First-principles data

| Crystal | Symmetry | Case | Method | Remark | Result | observed |
|---|---|---|---|---|---|---|
| LaAuSe2 | C2/m | - | GGA-PBEsol | - | formation energy from the elements -1.14 eV/atom | - |
| RuAl2 | I4/mmm | - | LDA | - | volume per atom 13.4 Å³/atom | - |
| CsRb3S2 | P-4m2 | - | r²SCAN+D3(BJ) | - | volume per atom 39.8 Å³/atom | - |
| SnGeO4 | Pmmm | +1.5% uniaxial strain along [100] | rigid-ion Morse (force field) | - | lowest ω_opt(Γ) (< 0 if imaginary) 92.69 1/cm | - |
| In5As4Sb | R3m | - | r²SCAN | - | volume per atom 29.8 Å³/atom | - |
| Mg2Sc2Ni | I4/mmm | +1% biaxial strain in the (001) plane | HSE | without LO-TO splitting | ω_max(Γ) 282 1/cm | - |
| B4AlPSb4 | R3m | - | PET-MAD-S 1.6 (machine-learned potential) | - | incompressibility 91 GPa | - |
| Au6BSn2 | Fm-3m | - | HSE | - | density of states N(E) averaged over approximately E_F ± 0.2 eV 0.274 states/eV per atom | - |
| LaCo2PtAl2 | Cccm | - | GGA-PBEsol | doubtful: the cell and its end members may not have kept one structure | LaPt3Al2–LaCo3Al2 mixing energy (P6/mmm endmembers as reference) -27.54 meV/atom | - |
| Ga3AlAsSb3 | Cm | - | r²SCAN | doubtful | electron band mass 0.15 mₑ | - |
| NbRuO4 | Cmmm | - | HSE | doubtful: the cells may be in different spin or electronic states, so their differences needn't come from the stated change | formation energy from the elements -1.87 eV/atom | - |
| TiNiCu2 | P4/nmm | - | optPBE-vdW | - | density of states N(E) averaged over approximately E_F ± 0.2 eV 0.525 states/eV per atom | - |
| β-Ga2O3 | C2/m | +2% uniaxial strain along [010] | evGW0@r²SCAN | - | calculated band gap 4.61 eV | unstrained Ga2O3 (β, C2/m): band gap = 4.8 eV (298 K) |
| zinc-blende beryllium selenide | F-43m | - | HSE | - | calculated band gap 3.52 eV | band gap = 4.2 eV |
| barium digermanide (BaGe2) | P-3m1 | on the lattice of BaSi2 | SCAN | - | calculated band gap 0.00 eV | unstrained BaGe2 (orthorhombic, Pnma): band gap = 1.0 eV |
| ScYPt2 | Amm2 | - | SCAN+rVV10 | - | density of states N(E) averaged over approximately E_F ± 0.2 eV 0.705 states/eV per atom; avg. Fermi velocity v_F 4.301 10⁵ m/s | - |
| PdTeSe4 | C2/m | - | LDA | doubtful: it includes the strain energy of another functional's geometry | formation energy from the elements -0.06 eV/atom | - |
| TiIrGe | P-6m2 | - | SevenNet-l3i5 (machine-learned potential) | - | lowest ω_opt(Γ) (< 0 if imaginary) -84.49 1/cm | - |
| Pt3S2Se4 | P-3m1 | - | rev-vdW-DF2 | - | stiffness matrix element C33 31.91 GPa; stiffness matrix element C44 31.93 GPa; VRH Poisson's ratio 0.224 | - |
| Cs4Cd2SnSi | Amm2 | - | GGA-PBEsol | - | Hill shear modulus 5.41 GPa; E_Hill 14.26 GPa; VRH Poisson's ratio 0.317; polycrystalline longitudinal sound velocity 2.116 km s⁻¹; isotropic aggregate V_S 1.095 km s⁻¹ | - |
| LaIrRh | Imma | - | MACE-MPA-0 (machine-learned potential) | - | lowest ω_opt(Γ) (< 0 if imaginary) 73.31 1/cm | - |
| HfSnS4 | C2/c | - | r²SCAN+rVV10 | - | average distance from the Sn site to its 6 nearest neighbors 2.570 Å | - |
| Ba2Y2LiAg3 | I4mm | -1.5% uniaxial strain along [001] | SOGGA11 | - | volume per atom 30.9 Å³/atom | - |
| Mg4LaAg | P4/mmm | - | LDA | doubtful | density of states N(E) averaged over approximately E_F ± 0.2 eV 0.598 states/eV per atom | - |